RPBE ΔSCF on r²SCAN+rVV10 geometries run on gaseous diethylamine (HNEt2), C atom (bonded to 3 H and C; one of 2 alike), isolated gas-phase molecule finished: C 1s XPS binding energy on the vacuum scale with single-line experimental calibration = 290.51 eV, carbon 1s core-electron binding energy shift (ΔCEBE) from C bonded to 4 H in gaseous CH4 = -0.33 eV
LAK on r²SCAN geometries run on low-density a-InGaZnO4 model with ρ = 5.24 g·cm⁻³, O atom (bonded to 2 Ga and 1 Zn; to 1 In, 2 Ga and 1 Zn without the defect; 2.83 Å from the defect) at interstitial H (charge -1; as a hydroxyl; nearest metals In at 2.6 Å, Zn at 2.6 Å, Ga at 3.0 Å, Ga at 3.0 Å and Ga at 3.1 Å) (remark: such values missed their lab check; a learned potential made the glass; metals trap two of the electrons, and in HSE06 such forms are almost never as stable as charge +1) finished: ¹⁷O quadrupolar coupling constant C_Q = 4.38 MHz
PBE0-D3(BJ)//ωB97X-D3(BJ) run on gas-phase ion-pair formation e⁻ + tBuNHNH2 → (CH3)2CNHNH2⁺ + CH3⁻ + e⁻, parent molecule: tert-butylhydrazine (remark: not checked against measurements) finished: 0 K thermochemical limit for the reaction = 8.46 eV
ωB97M-V//ωB97X-D3(BJ) run on gaseous BMe(CH2tBu), name: methyl(neopentyl)boron (remark: not checked against measurements) finished: AIE = 5.62 eV
LC-ωPBE-D3(BJ)/SMD//B3LYP-D4 run on the aqueous cleavage of the Si-N bond of Si(NH2)(OH)2-NHSiH3 (a cluster model of silicon nitride) by acid hydrolysis with H3O⁺, 3 further explicit waters, etchant at 1 mol/L, associative path (remark: this method missed its lab check; ωB97M-V's Si-N barriers are far below those from measured etch rates) finished: activation free energy at 25 °C (largest rise from the reactants or any earlier minimum) = 19.4 kJ/mol, log10 of the per-bond transition state theory rate in s⁻¹ at 25 °C in 1 M etchant = 9.4
ωB97M-V//ωB97X-D3(BJ) run on gas-phase dissociation P(OEt)2⁺ → P(OEt) + OEt⁺ (rearranged) (remark: not checked against measurements) finished: dissociation energy at 0 K = 3.74 eV
transition-state theory with Eckart tunneling on r²SCAN-D4//ωB97X-D3(BJ) run on silylation channel of the gas-phase ScCl3 + SiH4 reaction leading to Sc(SiH3)Cl2 + HCl (remark: not checked against measurements; in ωB97M-V at 300 °C it's limited by the products' separation, so only an upper bound) finished: log10 k at 100 °C (high-pressure limit, k in cm³ molecule⁻¹ s⁻¹) = -39.7, log10 k at 200 °C (high-pressure limit, k in cm³ molecule⁻¹ s⁻¹) = -33.0, log10 k at 300 °C (high-pressure limit, k in cm³ molecule⁻¹ s⁻¹) = -28.6, log10 k at 400 °C (high-pressure limit, k in cm³ molecule⁻¹ s⁻¹) = -25.5
ωB97M(2)//PBE0-D3(BJ) run on the gas-phase reaction CH3C(CH2)NC(CH3)NC(CH3)CH3 → CH3C(CH2)NCNC(CH3)CH3 + CH3 (remark: not checked against measurements) finished: reaction enthalpy at 298 K = 356.1 kJ/mol
RPBE//rev-vdW-DF2 run on the reaction CFCOH* → CFCO* + H* on Rh(211) (remark: not checked against measurements) finished: energy of reaction with all species adsorbed separately = -0.27 eV
ωB97X-D3(BJ) run on the transition state of the gas-phase reaction C6H5NH2 + SiCl(OSiH3)3 → HCl + Si(OSiH3)3(NHC6H5), singlet path, step 2 of 2; second reactant: a molecular model of a chloride; surface modeled: silica finished: imaginary frequency magnitude = 503 cm^-1, overall charge on the first reactant's atoms by Hirshfeld (stockholder) partitioning = 0.23 e
PBE0-D3(BJ) run on gaseous GeBr3 finished: Ge-Br bond distance, center to ligand = 2.311 angstrom, q_IAO of the central Ge = 0.56 e, Bader charge of the central Ge atom = 1.22 e
r²SCAN+rVV10 run on GaAs(100)-(2×2), ending in As-S pairs, band of the As-S stretch of S bonded to As and two Ga (mixed with the symmetric Ga-S stretch of S bonded to As and two Ga; one mode per cell), 1.3 nm² cell (remark: not checked against measurements) finished: infrared intensity per cell for polarization perpendicular to the surface = 0.9 km/mol
a collision-limit estimate on ωB97M-V//PBE0-D3(BJ) run on gas-phase reaction ZnMe(Me-amd) → ZnMe + Me-amd, Me-amd: N,N'-dimethylacetamidinato (remark: not checked against measurements; unsure, as CCSD(T) disagrees) finished: maximum possible log10 k∞ at 200 °C, k∞ in s⁻¹ = -21.1, maximum possible log10 k∞ at 300 °C, k∞ in s⁻¹ = -14.2, maximum possible log10 k∞ at 400 °C, k∞ in s⁻¹ = -9.3
RPBE run on adsorbed Al atom on Al-terminated RuAl(111) (CsCl structure), non-reconstructed surface, lowest-γ termination (remark: not checked against measurements; this ideal face wouldn't be stable in equilibrium; uses lower magnetic states in which it wasn't relaxed) finished: effective formation energy (stoichiometric bulk reference, 300 °C) = -0.06 eV
r²SCAN+rVV10 run on otherwise H-covered Si(110), reaction SbCl3(g) → SbCl2* + Cl* (dissociative adsorption) at two bonded surface atoms (bare Si and bare Si), 1.25 nm² cell (remark: this method missed its lab check on barriers; no saddle was found) finished: activation energy from the start of the reaction path = 0.00 eV
B2GP-PLYP-D3(BJ)//ωB97X-D3(BJ) run on electron-induced cleavage of a free NbO(OH)3 molecule into neutral NbO(OH)2, the OH⁺ fragment ion and 2 outgoing electrons (remark: not checked against measurements) finished: 0 K thermochemical limit for the reaction = 18.06 eV
HSE06-D3(BJ)//r²SCAN+rVV10 run on GaF3(01-12) surface at its five-coordinated site, reaction Ga(py)2* + 3 F* → Ga vacancy + GaF3(py)2(g) (py = pyridine) at a top Ga atom (originally bonded to 5 F), 2.01 nm² supercell (remark: not checked against measurements; a state may be metastable) finished: desorption energy (E_des) of the etch product = 3.56 eV
DFT-PBEsol run on (101)-oriented alpha-cristobalite SiO2 with 4.9 surface NH2 sites per nm², band of the Si-N stretch of NH2 bonded to Si (mixed with the motion of the slab's own bonds; 7 modes per cell), 1.6 nm² surface cell (remark: one of several forms of this termination) finished: average length of the stretching bonds = 1.718 angstrom
scalar-relativistic PBE0 run on pair of neutral Zn and Au atoms in vacuum, lowest potential curve found, separated-atom asymptote set to zero (remark: not checked against measurements) finished: potential energy of interaction with the atoms 1.4 Å apart = 30.17 eV, potential energy of interaction with the atoms 1.5 Å apart = 18.67 eV, potential energy of interaction with the atoms 1.6 Å apart = 11.25 eV, potential energy of interaction with the atoms 1.8 Å apart = 3.407 eV, potential energy of interaction with the atoms 2 Å apart = 0.283 eV, potential energy of interaction with the atoms 2.2 Å apart = -0.816 eV
LAK on r²SCAN geometries run on amorphous In-Ga-Zn oxide (In:Ga:Zn = 10:1:1), O atom (bonded to 4 In; to 3 In without the defect; 3.76 Å from the defect) at an O vacancy holding one H (charge +1; as H on metal; the missing O was bonded to 4 In; nearest metals In at 2.2 Å, In at 2.2 Å, In at 2.3 Å, In at 2.3 Å and In at 3.4 Å) (remark: such values missed their lab check; a learned potential made the glass) finished: ¹⁷O quadrupolar coupling constant C_Q = 3.20 MHz
HSE06-D3(BJ)//r²SCAN+rVV10 run on a-Al2O3 (7.2 OH/nm²), reaction Mo(CO)6 → Mo(CO)5* + CO at a full inhibitor layer of benzotriazole (bound by benzotriazole + OH* → C6H4N3* + H2O; 3.6 per nm²), surface cell area 1.11 nm² (remark: not checked against measurements; from a constrained structure, not a true saddle; one patch of a glass that a learned potential made; the slab has a lower form) finished: ETS relative to the separated reactants = 5.57 eV, activation barrier from the adsorbed state = 6.22 eV
DFT-r2SCAN run on antipolar o-ZrO2 (Pbca) with 6.25% Al cation substitution compensated by 1.56% vacancies on the O sublattice, epitaxially strained to the (111) plane of the polar phase at +2% biaxial strain, in its own lowest-energy orientation, single Zr30Al2O63 SQS (remark: not checked against measurements; the polar phase is strongly distorted) finished: energy difference from the polar Pca2_1 film, E − E_film(Pca2_1) = 42.9 meV per formula unit
LAK ΔSCF on r²SCAN geometries run on amorphous HfO2 capacitor with TiN(001) electrodes and 5.2 excess O atoms per nm², added Mg atom (bonded to 5 O at 1.91 to 2.08 Å; 3.1 Å into the amorphous HfO2 from the electrode's outer plane) at Mg on Hf's site (3.1 Å into the amorphous HfO2 from the electrode's outer plane) in a stack (remark: atoms' shifts narrowly missed their lab check; one small model of the interface; the stack has a lower, rebuilt form; the oxide's binding energies are probably too high) finished: Mg 2p core-electron binding energy (CEBE) from the Fermi level, with one-line calibration to experiment = 49.59 eV
PBE0-D3(BJ)//ωB97X-D3(BJ) run on gaseous Cu(OH)(dmap), name: (1-dimethylamino-2-propoxo)(hydroxo)copper (remark: not checked against measurements) finished: ionisation energy (vertical) = 8.28 eV
r²SCAN-D4//PBE0-D3(BJ) run on gas-phase reaction [ZrI4]2 → 2 ZrI4 (remark: not checked against measurements) finished: Δ_dissH(298 K) = 14.1 kJ/mol
LC-ωPBE-D3(BJ)/SMD//B3LYP-D4 run on acid hydrolysis of the Si–O bond in the SiO2 cluster model SiF3-OSiF3 by aqueous H3O⁺, microsolvated by 3 extra waters, 1 mol/L etchant, associative route (remark: this method missed its lab check; probably too high, as the hydronium must stay beside the bond) finished: activation free energy at 25 °C (largest rise from the reactants or any earlier minimum) = 68.7 kJ/mol, log10 of the per-bond transition state theory rate in s⁻¹ at 25 °C in 1 M etchant = 0.8
RPBE ΔSCF on r²SCAN+rVV10 geometries run on pristine W(110), Si atom (bonded to 2 H and N, and to 2 W of the surface; one of 2 alike) of intact adsorbed trisilylamine, coverage 0.88 × 10¹⁴ cm⁻² (remark: its lab check passed, but had no case like this; partly dissociated, with a bond stretched by over 18%; at best metastable, as a reacted form is lower) finished: Si 2p3/2 core-level binding energy (CLBE, Fermi-level reference, aligned to one measured peak) = 100.59 eV
LAK on r²SCAN geometries run on amorphous In-Ga-Zn oxide (In:Ga:Zn = 3:2:1), O atom (neighbours In at 2.07 Å (which has 4 O), In at 2.11 Å (4 O), In at 2.29 Å (6 O); 3.65 Å from the defect) at an O vacancy (charge +1; the missing O was bonded to 1 In, 2 Ga and 1 Zn; nearest metals In at 2.0 Å, Ga at 2.0 Å, Zn at 2.5 Å, Ga at 2.5 Å and Ga at 3.5 Å) (remark: not checked against measurements; a learned potential made the glass; this form is never the stable one in HSE06) finished: A_iso(¹⁷O) = -30.1 MHz, smallest-magnitude principal value of the ¹⁷O hyperfine tensor = -16.0 MHz, principal value of A(¹⁷O) with the second-largest magnitude = -16.3 MHz, ¹⁷O hyperfine tensor eigenvalue of greatest magnitude = -57.8 MHz
r²SCAN on r²SCAN+rVV10 geometries run on pristine Al(111), Cl atom (bonded to Al of the surface) of reacted SiH2Cl2 (split into ClH2Si (on Al) and Cl (on Al)), coverage 0.91 × 10¹⁴ cm⁻² (remark: other products may be lower) finished: Bader charge on Cl in the ground state = -0.82 e, Bader charge on Cl in the core-hole state, including the charge of the hole = -0.11 e, Bader electrons gained by the adsorbate upon core-hole creation (overestimates the charge transfer) = 0.38
rev-vdW-DF2 run on Al(CH3)Cl/Mo(111) (remark: some starts fell apart, so it may be short-lived) finished: minimum adsorbate–surface Al–Mo distance = 2.65 angstrom, minimum adsorbate–surface C–Mo distance = 2.29 angstrom, minimum adsorbate–surface Cl–Mo distance = 2.50 angstrom, d(Al–C) in the adsorbate = 2.18 angstrom, r_max(C–H), adsorbate-internal bonds = 1.12 angstrom, d(Al–Cl) in the adsorbate = 2.36 angstrom
r²SCAN-D4//PBE0-D3(BJ) run on the gas-phase reaction SnMe3(NEtMe) → SnMe3(NHMe) + C2H4 (remark: not checked against measurements) finished: enthalpy of activation at 298 K (one step) = 238.2 kJ/mol
B2GP-PLYP-D3(BJ)//ωB97X-D3(BJ) run on non-resonant production of the Ti⁺/S⁻ ion pair by electron impact on gaseous TiS (remark: not checked against measurements) finished: 0 K thermochemical limit for the reaction = 9.33 eV